crystal, system, theory, "shortest Au–S separation, defect charge +1 [Å]", "distance of the Au atom from the lattice site, charge +1 [Å]"
2H-tungsten disulfide, point defect Au_W, HSE06, 2.34, 0.55